Computed values

| compound | symmetry | theory | formation energy per atom [eV atom⁻¹] |
|---|---|---|---|
| NbHfSr2O6 | P4/mmm, no. 123 | DFT-PBE | -3.03 |